When tetraisopropoxohafnium adsorbed on a full inhibitor layer of (dimethylamino)trimethylsilane (bound by SiMe3(NMe2) + H* → SiC3H9* + C2H7N; 2.8 per nm²), less one molecule per cell, on amorphous SiO₂ surface bearing 4.1 OH groups per nm² (surface cell area 1.45 nm²) is calculated with ωB97M-V//r2SCAN+rVV10 (remark: not checked against measurements; crowded by its periodic images; one patch of a glass that a learned potential made; the slab has a lower form), the molecular adsorption energy, E(surface + molecule) − E(surface) − E(molecule) is -1.01 eV.